Computed values

Calculations on La6Pb2HO (Fm-3m) with GGA-PBEsol yield a net magnetic moment μ of 0.0 μ_B/atom.
With r2SCAN+rVV10, we obtain for tetragonal ThNb₂Ge₂C (P4/mmm) a net magnetic moment μ of 0.0 μ_B/atom.
With r²SCAN, we obtain for Sc3BN (P3m1) a D_calc of 3.40 g/cm3, an energy relative to the most stable decomposition products of 249 meV per atom, an energy of cohesion of 5.52 eV/atom and a N(EF) of 0.26 per eV per atom.
Calculations on β-scandium oxyhydroxide with HSE yield a theoretical lowest direct bandgap of 6.42 eV.
Calculations on hexagonal Th₃Al₂Si₃H (P6̄2m) with r²SCAN yield a lowest principal value of ρe-ph at 300 K from the r2SCAN functional of 35.28 micro-ohm cm, a ρ_max/ρ_min over crystal directions in r2SCAN of 1.33, a ρph(77 K) from Ziman's formula with r2SCAN of 6.31 micro-ohm cm, a phonon-limited temperature coefficient of resistivity α (300 K) of 0.38 % per K, a r2SCAN Drude scattering time τ at 300 K of 11.4 fs and a r2SCAN plasma frequency of 3.18 eV.
With r2SCAN+rVV10, we obtain for Ba2SrCrN3 (P21/m) a plasma frequency anisotropy ωp,max/ωp,mid of 4.0.
Calculations on Ga4AlSbP4 (Cm) with a calculation of effective masses (r2SCAN on HSE06's structure, without spin-orbit coupling) yield a direction-averaged hole mass of 0.31 m₀, an electron DOS mass of 0.65 m₀, an electron effective mass in the lightest direction of 0.19 m₀, an electron effective mass in the heaviest direction of 1.05 m₀, a splitting between the lowest and next conduction bands at the conduction band minimum of 0.30 eV and a hole density-of-states effective mass of 1.57 m₀.
Calculations on monoclinic ordered BiBr₀.₅Cl₀.₅ (C2/m) with optB86b-vdW yield an average volume per atom of 32 Å³ per atom.
With r2SCAN+rVV10, we obtain for K2Au2SnS4 (P-1) a net magnetic moment μ of 0.0 μ_B/atom.
Calculations on wurtzite manganese monoxide with r2SCAN+U yield an enthalpy of formation of -2.0 eV/atom. Experimentally, MnO (Fm-3m) has a formation enthalpy of -384.9 kJ/mol (298 K).
With r2SCAN+rVV10, we obtain for NaAlF4 (Cmcm) (remark: without LO-TO splitting) a top zone-centre optical mode of 695 cm^-1.
Calculations on KHgBi (F-43m) with GGA-PBEsol yield a room-temperature resistivity of 57 micro-ohm cm.
With r²SCAN, we obtain for orthorhombic KBaNbO₄ (Pnma) an average volume per atom of 19 Å³ per atom.
With r²SCAN, we obtain for CaMg (Pm-3m) an average volume per atom of 31 Å³ per atom.
With r2SCAN+rVV10, we obtain for Pt2SbTe (R-3m) a D_calc of 11.79 g/cm3, an energy of cohesion of 4.71 eV/atom and a N(EF) of 0.48 per eV per atom.
With r2SCAN+rVV10, we obtain for SmOBr (P4/nmm) a D_calc of 6.66 g/cm3 and an energy relative to the most stable decomposition products of -141 meV per atom. As measured, it has a density of 6.616 g/cm³.
With r2SCAN+rVV10, we obtain for orthorhombic Mg₂Zn₂TeSe₃ (Amm2) a static dielectric constant ε0 in the Fröhlich polaron model of 8.3.
Calculations on hexagonal PdAu (P6̄m2) with r²SCAN yield a net magnetic moment μ of 0.0 μ_B/atom.
Calculations on trigonal Li₃H₂F (P3̄m1) with r²SCAN yield a D_calc of 1.44 g/cm3, an energy relative to the most stable decomposition products of 11 meV per atom and an energy of cohesion of 3.07 eV/atom.
With r2SCAN+rVV10, for the best-conducting or the mean polarisation, we obtain for orthorhombic Ba₂Sb₃ (Immm) (remark: above a zero of ε1 at 1.07 eV that is too damped to count) a lowest plasmon energy for the electric field along the most conductive direction or averaged over directions of 10.90 eV.
Calculations on tetragonal RbCdAs (P4/nmm) with HSE yield a theoretical lowest direct bandgap of 0.89 eV.
Calculations on GaGeSiP (R3m) with r²SCAN yield a D_calc of 4.03 g/cm3, an energy relative to the most stable decomposition products of 19 meV per atom and an energy of cohesion of 3.94 eV/atom.
Calculations on tetragonal K₂TeCl₄ (P4/mmm) with r²SCAN yield a net magnetic moment μ of 0.0 μ_B/atom.
Calculations on hexagonal Zr₃Ti₂NiSb₃ (P6₃/mcm) with a learned potential, at 300 K with vibrations, on a structure that the potential relaxed and DFT didn't yield a volume at 300 K from a machine-learned potential including vibrational effects of 19.25 Å³ per atom.
Calculations on tetragonal Mn₃CuAu (I4mm) with r²SCAN yield a D_calc of 9.62 g/cm3, an energy of cohesion of 3.60 eV/atom and a N(EF) of 0.33 per eV per atom.
Calculations on trigonal potassium tetrasilicate (P3̄) with r²SCAN yield a high-frequency relative permittivity of 2.19, a min. optical phonon freq. of -7 cm^-1 and an ω_max(Γ) with LO–TO splitting of 1285 cm^-1.
With r2SCAN+rVV10, we obtain for tetragonal CsCuBr₄ (I4/mcm) a net magnetic moment μ of 0.0 μ_B/atom.
With r²SCAN, we obtain for orthorhombic YAsSe (Pnma) a plasmonic FOM (−Re ε/Im ε) at 633 nm of 0.00, a reflectivity at 633 nm of 47 %, a T_vis (daylight, 10 nm thick film) of 34 %, a reflectance contrast between polarisations at 633 nm of 25 points, an imaginary part of the interband dielectric function averaged over 800–2500 nm of 16.5 and a spectrally averaged (700–1350 nm) volume-normalised absorption of a small nanosphere in water of 3.3 μm² per μm³.
With HSE, we obtain for tetragonal La₂Cu₂O₂SeS (P4mm) a theoretical lowest direct bandgap of 2.82 eV, a D_calc of 6.45 g/cm3 and an energy relative to the most stable decomposition products of 1 meV per atom.
Calculations on Na5CaO2 (R-3m) with r²SCAN yield a lowest principal value of ρe-ph at 300 K from the r2SCAN functional of 5.55 micro-ohm cm, a ρ_max/ρ_min over crystal directions in r2SCAN of 114.43, a ρph(77 K) from Ziman's formula with r2SCAN of 1.59 micro-ohm cm, a phonon-limited temperature coefficient of resistivity α (r2SCAN, 300 K) of 0.354 % per K, a r2SCAN Drude scattering time τ at 300 K of 44.3 fs and a r2SCAN plasma frequency of 3.65 eV.
With GGA-PBEsol, we obtain for hexagonal RhSn (P6̄2m) a room-temperature resistivity of 6 micro-ohm cm.
Calculations on trigonal RbCd₂Sb₂ (P3̄m1) with r2SCAN+rVV10 yield an average volume per atom of 33 Å³ per atom.